DFT results

Calculations on the (010) face of Sc3As2 (scandium arsenide) (Pnma) (thickness t = 3.9 Å) with DFT-HSE06 yield a theoretical band gap of 0.00 eV.
Calculations on the (110) surface of Ta8Au (I4/mmm) (13.6 Å film) with DFT-PBEsol yield a specific surface energy of 3.02 J/m².
With DFT (LDA), we obtain for a slab cut parallel to the (10-10) plane of Ti6CuTe2 (titanium copper telluride) (about 12 Å thick, orientation given in the ordered crystal's axes, with vanadium in place of the outermost titanium) a net magnetic moment μ of 0.28 μB per atom.
With DFT-HSE06, we obtain for neutral Se on the S site in P1 S2 Se3 Y6 (C2/m) (36 atoms/cell) a mean density of states in a window of roughly ±0.4 eV centred on E_F of 0.323 states/eV per atom.